DFT results

Q: What does r2SCAN give for AgAu5 (space group C2/m, No. 12) (remark: doubtful: it includes the strain energy of another functional's geometry)?
A: The formation energy is -0.03 eV per atom.

Q: What does PBE give for BC8 Ge(110) (9.8 Å film with H-terminated surfaces) (remark: doubtful: it includes the strain energy of another functional's geometry)?
A: The surface energy relative to the bulk and H2 molecules is 0.440 J/m².

Task: estimate the PBEsol result for AgReO4 (space group I41/a).
Answer: mean electronic relative permittivity 5.334 and long-wavelength refractive index (mean over directions) 2.309

Q: What does r²SCAN+rVV10 give for an ultrathin sheet of Sb2SnTe4 (space group R-3m, No. 166) (2-layer)?
A: The ionization potential is 4.72 eV.

Task: estimate the PBEsol+D3(BJ) result for the (110) surface of SrCaPBr (space group P4/mmm) (9.2 Å film).
Answer: ionization potential 3.32 eV

Q: What does PBE give for Cl5Cs3K2 (space group P4/mmm, No. 123)?
A: The lattice constant a is 4.052 Å, the lattice constant c is 20.39 Å, the density is 3.245 g/cm³, the mean distance to the nearest neighbour is 3.485 Å and the shortest distance between two atoms is 3.425 Å.

Task: estimate the optB88-vdW result for an ultrathin sheet of HfSe4Zr (space group C2/m, No. 12) (2-layer).
Answer: electron affinity 5.37 eV

Measurements on MgSiO3 (enstatite, Pbca) find a band gap of 8.8 eV (300 K, normal-incidence specular reflectance).
Q: What does PBE0@PBE give for akimotoite (MgSiO3) (space group R-3)?
A: The calculated smallest direct gap is 8.482 eV.